Calculations on a Zn atom (bonded to 4 O at 1.85 to 2.10 Å) in amorphous In-Ga-Zn oxide (In:Ga:Zn = 2:3:1) (defect-free, quenched sample 1) with r2SCAN with semicore states (remark: such values missed their lab check; a learned potential made the glass) yield a ⁶⁷Zn quadrupolar coupling constant C_Q of -26.6 MHz.